Computed values

Within PBE, YScInN3 (P3m1) is found to have a computed lowest direct bandgap of 2.042 eV. trigonal mercuric oxide (P3_221, trigonal) was studied in PBE0, where its computed lowest direct bandgap equals 3.138 eV. Within HSE06, InAlPAs (Pmm2) (+1% uniaxial strain along [100]) is found to have a computed lowest direct bandgap of 1.844 eV. monoclinic Ge2N2O (Cc, monoclinic) was studied in PBE, where its computed lowest direct bandgap equals 1.464 eV. monoclinic ordered Sn0.5Ge2.5N4 (Pm, monoclinic) was studied in PBE0@PBE, where its computed lowest direct bandgap equals 3.708 eV. Sc2InAlO6 (P-6m2) (on the lattice of Sc2YAlO6) was studied in HSE06, where its computed lowest direct bandgap equals 4.082 eV. A sheet of Ga2In2SSe3 was studied in r2SCAN, where its computed lowest direct bandgap equals 2.052 eV. orthorhombic HfGe2SiO8 (Imm2, orthorhombic) (at 4 GPa) was studied in PBE, where its computed lowest direct bandgap equals 2.119 eV.